ZnInGa3 (Cm); DFT (r2SCAN) (remark: without LO-TO splitting); top zone-centre optical mode: 222 cm⁻¹
Ag2ZnSiSe4 (Pc); DFT (PBEsol); mean Se–neighbor distance (4 nearest neighbors): 2.490 Å
cubic ZnMnIn2F6 (#225), under biaxial strain of +1% in the (110) plane; DFT (PBEsol); calculated band gap: 1.5 eV
RbCdClBr2 (P21/m), +1.5% biaxial strain in the (001) plane, other dimensions held; DFT (PBEsol) (remark: without LO-TO splitting); top zone-centre optical mode: 247 cm⁻¹